DFT results

When the etch step (*O)SiF3 + HF(g) + H2O(g) → *OH + H2O(g) + SiF4(g) (HF breaking the last Si-O back bond, with H2O as the proton's relay; once the site has reacted with 2 HF) on amorphous SiO2 with 1.4 × 10¹⁴ free OH groups/cm² (initial d(Si-F) = 1.56, 1.57, 1.58 Å and d(Si-O) = 1.59 Å at the reacting Si, 1.59 Å bond broken, cell area 1.45 nm²) is calculated with RPBE//r²SCAN+rVV10 (remark: not checked against measurements; a lower adsorbed state, with the proton already passed, may exist; one patch of a glass that a learned potential made; one site of one small amorphous model; the surface is metastable, as it has a lower form), the co-adsorption energy of both molecules before reaction (negative if bound) is -0.68 eV.